Simulation summary

Within r²SCAN, the iron cobalt germanide Fe14CoGe in Cmmm is found to have a plasma energy ħω_p of 4.40 eV, a √⟨v_F²⟩ of 4.33 ×10⁵ m/s, a ρ0λ product of 14.0 ×10⁻¹⁶ Ω m², a lowest Drude plasma frequency of 4.24 eV, a maximum plasma energy ħω_p of 4.60 eV and a resistivity scaling figure of merit ρλ for the best axis of 11.9 ×10⁻¹⁶ Ω m².
the palladium aluminum telluride Pd9Al2Te in P4/mmm was studied in r²SCAN, where its plasma energy ħω_p equals 2.90 eV, its √⟨v_F²⟩ equals 2.67 ×10⁵ m/s, its ρ0λ product equals 18.6 ×10⁻¹⁶ Ω m², its lowest Drude plasma frequency equals 2.64 eV, its maximum plasma energy ħω_p equals 3.02 eV and its resistivity scaling figure of merit ρλ for the best axis equals 17.2 ×10⁻¹⁶ Ω m².